When BaCu2P2S6 [P-1, no. 2] is calculated with DFT-r2SCAN, the electron density of states mass is 1.6 m_e, the effective density of conduction states at 300 K is 5.3e+19 per cm³, the distance to the next conduction band is 0.48 eV, the hole mass is 2.1 m_e, the hole density of states mass is 2.7 m_e and the effective density of valence states at 300 K is 1.1e+20 per cm³.

When RbAgPdCl6 [P312, no. 149] is calculated with r²SCAN+rVV10, the electron density of states mass is 9.0 m_e, the effective density of conduction states at 300 K is 6.7e+20 per cm³, the distance to the next conduction band is 0.06 eV, the hole mass is 21 m_e, the hole density of states mass is 23 m_e and the effective density of valence states at 300 K is 2.8e+21 per cm³.

We ran r²SCAN+U+rVV10 on TlVBr2F [P4/mmm] and found that its electron density of states mass is 0.26 m_e, its effective density of conduction states at 300 K is 3.3e+18 per cm³, its distance to the next conduction band of its spin is 1.04 eV, its hole mass is 7.2 m_e, its hole density of states mass is 15 m_e and its effective density of valence states at 300 K is 1.5e+21 per cm³.

We ran DFT-r2SCAN on PuO2(SO4) [P21/c] and found that its electron density of states mass is 8.2 m_e, its effective density of conduction states at 300 K is 5.9e+20 per cm³, its distance to the next conduction band of its spin is 0.00 eV, its distance to the conduction bottom of the other spin is 0.28 eV, its hole mass is 20 m_e and its hole density of states mass is 10 m_e.

We ran r²SCAN+rVV10 on K7TaAs4 [Pmn21] and found that its electron density of states mass is 2.1 m_e, its effective density of conduction states at 300 K is 7.5e+19 per cm³, its distance to the next conduction band is 0.10 eV, its hole mass is 5.6 m_e, its hole density of states mass is 8.2 m_e and its effective density of valence states at 300 K is 5.9e+20 per cm³.

We ran r²SCAN+U+rVV10 on Mn2AtCl3 [P-3m1, no. 164] and found that its electron density of states mass is 2.0 m_e, its effective density of conduction states at 300 K is 6.9e+19 per cm³, its distance to the next conduction band of its spin is 0.14 eV, its hole mass is 1.6 m_e, its hole density of states mass is 3.1 m_e and its effective density of valence states at 300 K is 1.4e+20 per cm³.

We ran r²SCAN+rVV10 on Mg2SBr2 [R-3m] and found that its electron density of states mass is 1.8 m_e, its effective density of conduction states at 300 K is 5.9e+19 per cm³, its distance to the next conduction band is 1.27 eV, its hole mass is 2.1 m_e, its hole density of states mass is 4.9 m_e and its effective density of valence states at 300 K is 2.7e+20 per cm³.

We ran r²SCAN+rVV10 on NaCaInBr6 [P-31c, no. 163] and found that its electron density of states mass is 0.65 m_e, its effective density of conduction states at 300 K is 1.3e+19 per cm³, its distance to the next conduction band is 0.22 eV, its hole mass is 3.1 m_e, its hole density of states mass is 6.6 m_e and its effective density of valence states at 300 K is 4.2e+20 per cm³.

When AuCrSe4 [P2/m, no. 10] is calculated with DFT-r2SCAN, the electron density of states mass is 2.4 m_e, the effective density of conduction states at 300 K is 9.2e+19 per cm³, the distance to the next conduction band of its spin is 0.00 eV, the hole mass is 0.52 m_e, the hole density of states mass is 0.53 m_e and the effective density of valence states at 300 K is 9.6e+18 per cm³.

When Y2SiI2 [R-3m] is calculated with r²SCAN+rVV10, the electron density of states mass is 1.7 m_e, the effective density of conduction states at 300 K is 5.7e+19 per cm³, the distance to the next conduction band is 2.50 eV, the hole mass is 0.90 m_e, the hole density of states mass is 1.9 m_e and the effective density of valence states at 300 K is 6.8e+19 per cm³.

When LiGeCl3 [R3m, no. 160] is calculated with r²SCAN+rVV10, the electron density of states mass is 2.6 m_e, the effective density of conduction states at 300 K is 1.1e+20 per cm³, the distance to the next conduction band is 0.55 eV, the hole mass is 4.4 m_e, the hole density of states mass is 12 m_e and the effective density of valence states at 300 K is 1e+21 per cm³.

We ran DFT-r2SCAN on Na3BS3 [C2/c, no. 15] and found that its electron density of states mass is 2.9 m_e, its effective density of conduction states at 300 K is 1.3e+20 per cm³, its distance to the next conduction band is 0.28 eV, its hole mass is 2.3 m_e, its hole density of states mass is 5.4 m_e and its effective density of valence states at 300 K is 3.1e+20 per cm³.

We ran r²SCAN+rVV10 on Cs2KNbBr6 [C2/m, no. 12] and found that its electron density of states mass is 2.2 m_e, its effective density of conduction states at 300 K is 8e+19 per cm³, its distance to the next conduction band of its spin is 2.08 eV, its distance to the conduction bottom of the other spin is 0.79 eV, its hole mass is 4.3 m_e and its hole density of states mass is 4.5 m_e.

When K4Au2SbP [Amm2, no. 38] is calculated with r²SCAN+rVV10, the electron density of states mass is 0.42 m_e, the effective density of conduction states at 300 K is 6.9e+18 per cm³, the distance to the next conduction band is 0.53 eV, the hole mass is 2.0 m_e, the hole density of states mass is 2.2 m_e and the effective density of valence states at 300 K is 8.1e+19 per cm³.

We ran r²SCAN+rVV10 on Ba4AsCl5 [Immm] and found that its electron density of states mass is 1.1 m_e, its effective density of conduction states at 300 K is 2.9e+19 per cm³, its distance to the next conduction band is 0.69 eV, its hole mass is 3.7 m_e, its hole density of states mass is 7.0 m_e and its effective density of valence states at 300 K is 4.6e+20 per cm³.

We ran r²SCAN+rVV10 on Li3AsO4·8H2O [P1, no. 1] and found that its electron density of states mass is 0.57 m_e, its effective density of conduction states at 300 K is 1.1e+19 per cm³, its distance to the next conduction band is 2.65 eV, its hole mass is 30 m_e, its hole density of states mass is 19 m_e and its effective density of valence states at 300 K is 2e+21 per cm³.

We ran r²SCAN+rVV10 on KTl2AuO2 [Pnnm, no. 58] and found that its electron density of states mass is 0.68 m_e, its effective density of conduction states at 300 K is 1.4e+19 per cm³, its distance to the next conduction band is 0.68 eV, its hole mass is 1.5 m_e, its hole density of states mass is 3.4 m_e and its effective density of valence states at 300 K is 1.6e+20 per cm³.

When Ba3InGa2O8 [C2/m, no. 12] is calculated with DFT-r2SCAN, the electron density of states mass is 4.2 m_e, the effective density of conduction states at 300 K is 2.2e+20 per cm³, the distance to the next conduction band of its spin is 3.20 eV, the distance to the conduction bottom of the other spin is 2.37 eV, the hole mass is 2.3 m_e and the hole density of states mass is 5.8 m_e.

When NiVF6 [P-1, no. 2] is calculated with r²SCAN+U, the electron density of states mass is 22 m_e, the effective density of conduction states at 300 K is 2.5e+21 per cm³, the distance to the next conduction band of its spin is 0.00 eV, the hole mass is 20 m_e, the hole density of states mass is 12 m_e and the effective density of valence states at 300 K is 1e+21 per cm³.

We ran DFT-r2SCAN on Na2MgSn2S6 [C2/m, no. 12] and found that its electron density of states mass is 1.5 m_e, its effective density of conduction states at 300 K is 4.7e+19 per cm³, its distance to the next conduction band is 0.57 eV, its hole mass is 0.79 m_e, its hole density of states mass is 5.2 m_e and its effective density of valence states at 300 K is 3e+20 per cm³.

When K2AmCl6 [P2_1/c, no. 14] is calculated with r²SCAN+rVV10, the electron density of states mass is 5.2 m_e, the effective density of conduction states at 300 K is 3e+20 per cm³, the distance to the next conduction band of its spin is 0.00 eV, the distance to the conduction bottom of the other spin is 2.25 eV, the hole mass is 3.9 m_e and the hole density of states mass is 2.8 m_e.

We ran r²SCAN+rVV10 on Ba4SbTe2I [P2/m] and found that its electron density of states mass is 0.50 m_e, its effective density of conduction states at 300 K is 8.8e+18 per cm³, its distance to the next conduction band is 1.28 eV, its hole mass is 0.56 m_e, its hole density of states mass is 0.75 m_e and its effective density of valence states at 300 K is 1.6e+19 per cm³.

When NiZrF6 [Fm-3m, no. 225] is calculated with r²SCAN+U, the electron density of states mass is 37 m_e, the effective density of conduction states at 300 K is 5.6e+21 per cm³, the distance to the next conduction band of its spin is 0.00 eV, the hole mass is 14 m_e, the hole density of states mass is 33 m_e and the effective density of valence states at 300 K is 4.7e+21 per cm³.

When Sc(OH)Br2·5H2O [P-1, no. 2] is calculated with r²SCAN+rVV10, the electron density of states mass is 1.5 m_e, the effective density of conduction states at 300 K is 4.7e+19 per cm³, the distance to the next conduction band is 0.15 eV, the hole mass is 12 m_e, the hole density of states mass is 11 m_e and the effective density of valence states at 300 K is 9.6e+20 per cm³.

We ran r²SCAN+rVV10 on double perovskite Cs2NaScCl6 and found that its electron density of states mass is 14 m_e, its effective density of conduction states at 300 K is 1.3e+21 per cm³, its distance to the next conduction band is 0.00 eV, its hole mass is 2.3 m_e, its hole density of states mass is 8.5 m_e and its effective density of valence states at 300 K is 6.2e+20 per cm³.

When ZnPdTeO6 [P-31c, no. 163] is calculated with DFT-r2SCAN, the electron density of states mass is 4.4 m_e, the effective density of conduction states at 300 K is 2.3e+20 per cm³, the distance to the next conduction band is 0.15 eV, the hole mass is 3.4 m_e, the hole density of states mass is 12 m_e and the effective density of valence states at 300 K is 1e+21 per cm³.

We ran r²SCAN+rVV10 on K2SnAs2Se6 [P-3] and found that its electron density of states mass is 0.48 m_e, its effective density of conduction states at 300 K is 8.5e+18 per cm³, its distance to the next conduction band is 1.31 eV, its hole mass is 1.5 m_e, its hole density of states mass is 6.1 m_e and its effective density of valence states at 300 K is 3.8e+20 per cm³.

When Sr3B2S6 [C2/c, no. 15] is calculated with DFT-r2SCAN, the electron density of states mass is 3.1 m_e, the effective density of conduction states at 300 K is 1.4e+20 per cm³, the distance to the next conduction band is 0.00 eV, the hole mass is 1.4 m_e, the hole density of states mass is 3.9 m_e and the effective density of valence states at 300 K is 2e+20 per cm³.

When Rb4V3F10 [I4/mmm, no. 139] is calculated with r²SCAN+U, the electron density of states mass is 0.65 m_e, the effective density of conduction states at 300 K is 1.3e+19 per cm³, the distance to the next conduction band of its spin is 0.68 eV and the distance to the next valence band of its spin is 0.00 eV.

When KCe(SO4)2·H2O [P2_1/c, no. 14] is calculated with r²SCAN+U, the electron density of states mass is 42 m_e, the effective density of conduction states at 300 K is 6.9e+21 per cm³, the distance to the next conduction band of its spin is 0.00 eV, the distance to the conduction bottom of the other spin is 0.88 eV, the hole density of states mass is 22 m_e and the effective density of valence states at 300 K is 2.6e+21 per cm³.

When Na6TlCl8 [Fm-3m, no. 225] is calculated with r²SCAN+rVV10, the electron density of states mass is 1.2 m_e, the effective density of conduction states at 300 K is 3.5e+19 per cm³, the distance to the next conduction band of its spin is 4.05 eV, the hole mass is 2.8 m_e, the hole density of states mass is 3.6 m_e and the effective density of valence states at 300 K is 1.7e+20 per cm³.

When BaTi2O5 [C2/m, no. 12] is calculated with DFT-r2SCAN, the electron density of states mass is 1.1 m_e, the effective density of conduction states at 300 K is 2.8e+19 per cm³, the distance to the next conduction band is 0.18 eV, the hole mass is 4.4 m_e, the hole density of states mass is 5.8 m_e and the effective density of valence states at 300 K is 3.5e+20 per cm³.